Calculated properties

Compound  Case  Theory  Remark  Log10 of the net rate per site in s⁻¹, ignoring competing reactions (150 °C)  Log10 of the net rate per site in s⁻¹, ignoring competing reactions (250 °C)  Log10 of the net rate per site in s⁻¹, ignoring competing reactions (350 °C)  Log10 of the net rate per site in s⁻¹, ignoring competing reactions (450 °C)
OH-terminated amorphous SiO2 (4.1 OH nm⁻²)  reaction O-H* + MoOCl4 → O-MoOCl3* + HCl, 1.45 nm² cell, gas at 10 Pa  transition-state theory on HSE06-D3(BJ)//r2SCAN+rVV10  r2SCAN+rVV10 missed its lab check on sticking probabilities; one patch of a glass that a learned potential made; the slab has a lower form  3.7  3.0  2.4  2.0